DFT results

Crystal  Space group  System  Functional  Remark  Formation energy [eV]
SrCu2GeS4  P3221  neutral S-on-Cu antisite, 24-atom cell, from the pure elements  HSE06  doubtful: it includes the strain energy of another functional's geometry  2.43
Y<sub>2</sub>SiS  I4<sub>1</sub>/amd  neutral S self-interstitial, relative to the pure elements, supercell of 32 atoms  TM  doubtful: it includes the strain energy of another functional's geometry  0.05
CaLaCuTe3  Cmcm  neutral Cu interstitial, 36-atom cell, from the pure elements  MS0  doubtful: it includes the strain energy of another functional's geometry  1.20
Al<sub>3</sub>InAs<sub>4</sub>  P-4m2  neutral Al vacancy (site 1 of 3), relative to the pure elements, supercell of 32 atoms  PET-MAD-S 1.6 (machine-learned potential)  -  4.29
Ni<sub>4</sub>Ta<sub>5</sub>P<sub>4</sub>  P-1  neutral Ta vacancy (11-fold site), relative to the pure elements, supercell of 26 atoms  optB86b-vdW  doubtful: it includes the strain energy of another functional's geometry  2.14
AgHg2InS4  I-42m  neutral O interstitial, 32-atom cell, from the pure elements  r2SCAN  -  -0.27
Ta<sub>5</sub>Si<sub>3</sub>N  P6<sub>3</sub>/mcm  neutral Ta vacancy (8-fold site), relative to the pure elements, supercell of 36 atoms  PBEsol  -  1.50
PdCu2In  P4/mmm  neutral In vacancy, 32-atom cell, from the pure elements  PET-OMat-S (machine-learned potential)  -  1.59
YLa<sub>5</sub>As<sub>6</sub>  C2/m  neutral Y self-interstitial, relative to the pure elements, supercell of 36 atoms  PBEsol  -  2.10
Bi<sub>3</sub>La<sub>7</sub>N<sub>2</sub>  I4/mmm  neutral Bi-on-La antisite defect (site 1 of 3), relative to the pure elements, supercell of 24 atoms  N12  doubtful: it includes the strain energy of another functional's geometry  0.12
NbZrHf<sub>2</sub>S<sub>8</sub>  Pm  neutral S self-interstitial, relative to the pure elements, supercell of 24 atoms  rVV10  -  1.14
In<sub>8</sub>Te<sub>3</sub>Se<sub>4</sub>S  P3m1  neutral Se vacancy (site 4 of 4), relative to the pure elements, supercell of 48 atoms  rVV10  -  2.25
AlB2-type vanadium diboride  P6/mmm  neutral N at an interstitial site, 24-site supercell, μ_B at the B-rich limit  PBEsol  -  4.63
Mn<sub>3</sub>RhTe<sub>8</sub>  -  neutral Rh-on-Mn antisite defect in a sheet, relative to the pure elements, supercell of 36 atoms  MACE-MPA-0 (machine-learned potential)  -  -0.24
In2Ga4PAs5  Cm  neutral As vacancy (site 2 of 5), 36-atom cell, from the pure elements  PBEsol  -  3.10
ScYN<sub>2</sub>  P2/m  neutral Y-on-Sc antisite defect (site 2 of 2), relative to the pure elements, supercell of 24 atoms  SCAN+rVV10  doubtful: it includes the strain energy of another functional's geometry  0.54